Simulation summary

Compound; Symmetry; Functional; Result
BiSe₄Tl₃; No. 139; LDA; energy of formation -0.29 eV per atom
Ag2AlBSe4; I-4; HSE06; calculated band gap 2.39 eV